FeMg8Pd8Pt11 (Cm) by hybrid DFT (HSE06) → density of states N(E) averaged over approximately EF ± 0.4 eV 0.357 states/eV per atom, spin polarization near the Fermi level -6.47 %, max. atomic spin moment ms 3.593 μB
Ca5S6Sr (010) surface (C2/m), 12.1 Å thick film by HISS → calculated band gap 3.54 eV
Cu2O3Si (110) surface (Cmc2_1), 4.7 Å thick film by DFT (r2SCAN) → CBM depth below vacuum 4.68 eV
O7Si2Y2 (P2_1/m), point defect Ge_O (site 3 of 5), site fraction 1/28 by hybrid DFT (HSE06) → lattice parameter a 5.030 Å, lattice constant b 7.989 Å, unit-cell edge length c 7.540 Å, average bond length at the dopant site (2 nearest neighbors) 2.256 Å, change in average atomic volume 1.965 %
Cl5CsKNi (Imm2) by PBEsol+SOC (remark: doubtful: it includes the strain energy of another functional's geometry) → mixing energy relative to K2NiCl5 and Cs2NiCl5 in the I4mm structure 9.748 meV per atom
BMo4Si (101) surface (P4/mcc), 3.7 Å thick film by DFT (PBEsol) → density of states N(E) averaged over approximately EF ± 0.2 eV 0.670 states/eV per atom
AlPd2 (100) surface (I4/mmm), 13.2 Å thick film by r2SCAN+rVV10 → surface energy σ 2.27 J m⁻²
HfMgN2 (Fdd2) by SevenNet-0+D3(BJ) (machine-learned potential) → volume 14.0 A^3/atom
Ba2YOsO6 (Fm-3m), Hf substituting for Y, 1 in 4 by mBEEF (remark: not the ground state; doubtful: it includes the strain energy of another functional's geometry) → substitution energy E_sub 0.08 eV
CdNaS3Sb (C2/c), neutral point defect V_S (4-fold site), vs. pure elements, 24 atoms/cell by r2SCAN+SOC (remark: doubtful: it includes the strain energy of another functional's geometry) → E_f 1.96 eV
InIr2Ti (P4/mmm) by optB86b-vdW (remark: doubtful: it includes the strain energy of another functional's geometry) → ΔEf -0.56 eV atom⁻¹
PSb3Sc5Se (Cm) by PET-OMat-S (machine-learned potential) → ΔEf -1.17 eV atom⁻¹
Fe2Ge, (10-10) film, about 11 Å thick by DFT (PBEsol) → total magnetic moment per atom 1.43 μB/atom
BGa3InNP4 (Cm) by PET-MAD-S 1.6 (machine-learned potential) → ΔEf -0.29 eV atom⁻¹
LiPbYb, (11-20) slab, thickness ~10 Å, Au replacing the outermost Li atoms by HISS → calculated band gap 0.00 eV
BaP4Pd2 (I4/mmm) by BLYP → density of states N(E) averaged over approximately EF ± 0.4 eV 0.277 states/eV per atom
VMo (Fd-3m), (110) surface, 17.2 Å film by hybrid DFT (HSE06) (remark: doubtful: it includes the strain energy of another functional's geometry) → surface energy σ 3.05 J m⁻²
BiCa2Pd2 (100) surface (C2/c), 19.4 Å thick film by DFT (PBEsol) → surface energy σ 0.86 J m⁻²
MgMn2O8 (P-3m1), 2D slab, 1 layer thick by HSE06+D3 → CBM depth below vacuum 6.28 eV
Cd5HgSSe5 (R3), point defect P_Se (site 2 of 3), site fraction 1/20 by DFT (r2SCAN) → lattice parameter a 7.451 Å, unit-cell edge length c 21.11 Å, average bond length at the dopant site (4 nearest neighbors) 2.497 Å, change in average atomic volume -0.562 %
BrCuINa (11-20) surface (P3m1), 8.7 Å thick film by DFT (PBEsol) → CBM depth below vacuum 2.64 eV
AuNiV2 (P4/mmm), neutral vanadium antisite on the Au site, 32 atoms per supercell by DFT (r2SCAN) → average displacement of first-nearest-neighbor atoms away from the defect site -0.037 Å, maximum atomic displacement in the host lattice 0.046 Å
AgTe8V4 (001) surface (F-43m), 16.3 Å thick film by hybrid DFT (HSE06) → density of states N(E) averaged over approximately EF ± 0.2 eV 0.219 states/eV per atom, spin polarization near the Fermi level -55.95 %, max. atomic spin moment ms 2.085 μB
CdCl6CsTl (11-20) surface (P312), 13.6 Å thick film by DFT (r2SCAN) → ionization potential 7.51 eV